Task: estimate the MACE-MPA-0 (machine-learned potential) result for In3Al3P2Sb3As (P1) (remark: without LO-TO splitting).
Answer: top zone-centre optical mode 360 cm⁻¹

Task: estimate the DFT-r2SCAN result for Y2WMoSn2C (Cm).
Answer: volume 20.4 A^3/atom

Task: estimate the DFT-r2SCAN result for Mg8SnSi3O16 (Pm).
Answer: electron band mass 0.58 m₀

Task: estimate the DFT-PBEsol result for Na2AlCoO4 (P2/m).
Answer: direction-averaged hole mass mh (harmonic mean) 3.822 m₀

Q: What does rMS-RPBEl give for Sn2S3Te (P3m1) (-3% uniaxial strain along [1-100])?
A: The average DOS within approximately ±0.2 eV of the Fermi level is 0.275 states/eV per atom.

Q: What does OFR2 give for ReIr3 (P63/mmc)?
A: The volume is 14.2 A^3/atom.

Q: What does DD-r²SCANH give for NaLi3O4 (P-1) (P-1 order with 44% unlike pairs) (remark: doubtful: the cells may differ in a second way, such as a distortion that only some of them made, so their differences needn't come from the stated change)?
A: The calculated bandgap energy is 6.87 eV.

Q: What does DFT-HSE06 give for Sc2FeVO6 (R3) (-0.8% biaxial strain in the (0001) plane)?
A: The total magnetic moment per atom is 0.70 Bohr magnetons per atom.

Task: estimate the PET-OMat-S (machine-learned potential) result for Zr3PdNi3P4 (Pm).
Answer: formation energy per atom -1.00 eV atom⁻¹

Q: What does MS-PBEl give for hexagonal ditungsten trinitride (+3.6% uniaxial strain along [0001])?
A: The calculated bandgap energy is 0.00 eV.

Task: estimate the vdW-DF2 result for Ti2WP2 (P4/mbm) (on the lattice of Ti2WB2).
Answer: average DOS within approximately ±0.2 eV of the Fermi level 0.535 states/eV per atom

Task: estimate the vdW-DF-C09 result for V2Nb2CN (P3m1) (remark: doubtful: it includes the strain energy of another functional's geometry).
Answer: formation energy per atom -0.83 eV atom⁻¹

Q: What does DFT-PBEsol give for Pb2Hg3SnS6 (P3m1)?
A: The calculated bandgap energy is 0.00 eV.

Q: What does DFT-r2SCAN give for Ge3Pb4C3 (R3m)?
A: The average DOS within approximately ±0.2 eV of the Fermi level is 0.344 states/eV per atom.

Task: estimate the DFT-HSE06 result for Bi2WO6 (bismuth tungstate) (Aea2) (-1.5% biaxial strain in the (001) plane).
Answer: calculated bandgap energy 3.42 eV

Task: estimate the PET-OMAD-S (machine-learned potential) result for Y4PbPTe2 (Imma).
Answer: Hill shear modulus 35.76 GPa, modulus of elasticity (Hill average) 91.78 GPa, VRH Poisson's ratio 0.283, polycrystalline longitudinal elastic wave velocity vl 4.264 km s⁻¹, polycrystalline shear wave velocity 2.345 km s⁻¹ and ΘD (elastic) 259.1 K

Q: What does DFT-PBEsol give for Al6P2AsSb3 (P3m1)?
A: The incompressibility is 64 GPa.

Q: What does DFT-HSE06 give for WCo3CuAl3 (P4mm)?
A: The average DOS within approximately ±0.2 eV of the Fermi level is 0.343 states/eV per atom, the spin polarization ratio near the Fermi energy is 16.77 % and the max. atomic spin moment ms is 2.224 μ_B.

Task: estimate the rev-vdW-DF2 result for AuAgBr5 (C2/m) (-0.8% biaxial strain in the (100) plane).
Answer: volume 31.4 A^3/atom

Q: What does PBEsol+SOC give for RbCuMnTe2 (I-4m2) (-2.4% uniaxial strain along [001])?
A: The total magnetic moment per atom is 1.00 Bohr magnetons per atom.

Task: estimate the DFT-PBEsol result for D019 Ti3Sn (P63/mmc) (+1.5% uniaxial strain along [0001], other dimensions held) (remark: doubtful: the average over energy may be far from the value at the Fermi level itself, and can even change the other way).
Answer: average DOS within approximately ±0.2 eV of the Fermi level 1.099 states/eV per atom

Task: estimate the DFT-HSE06 result for Ba2AgAu4Sb3 (P-4m2) (+2.25% uniaxial strain along [110], other dimensions held).
Answer: average DOS within approximately ±0.2 eV of the Fermi level 0.232 states/eV per atom

Q: What does DFT (LDA) give for YCrNi6 (P4/mmm)?
A: The polycrystalline longitudinal elastic wave velocity vl is 5.858 km s⁻¹, the polycrystalline shear wave velocity is 3.064 km s⁻¹ and the ΘD (elastic) is 449.7 K.

Q: What does r²SCAN+rVV10 give for NbW2MoSe8 (P3m1)?
A: The volume is 21.0 A^3/atom.